Calculated properties

We ran r²SCAN on Ba3Ir4Zn4 (space group I-43m) and found that its stiffness matrix element C11 is 128 GPa, its stiffness matrix element C12 is 59.4 GPa and its stiffness matrix element C44 is 47.0 GPa.
We ran r²SCAN on InNb6S8 (space group P-3) and found that its real permittivity ε′ at 633 nm is 12 and its ε″(633 nm) is 13.